r2SCAN on HSE06 geometries run on 2H-AlN, Be_Al-Zr_Al pair, charge +1, spin 1/2, about C1 symmetry, nucleus: Al with 4 N at 1.87 to 1.89 Å, 1.88 Å from the atom with the most spin (remark: the isotropic part lacks core polarization) finished: isotropic ²⁷Al HFCC = -27.9 MHz, ²⁷Al anisotropic hyperfine constant b (A∥ = a + 2b) = 0.87 MHz